DFT results

When one impact of a neutral 25 eV H atom on pristine copper (111) surface (incident along the normal, on a line that passes 0.71 Å from Cu at the top and 1.90 Å from Cu at the top, slab at 0 K) is calculated with r²SCAN molecular dynamics (remark: not checked against measurements; the total energy wasn't well conserved; the error in the total energy is over a tenth of the energy lost; the slab is thin for this impact; one trajectory, not a mean; leaves out the loss to the electrons, which may be larger), the kinetic energy of the transmitted H is 22.83 eV and the share of its energy that the transmitted H keeps is 91.3 %.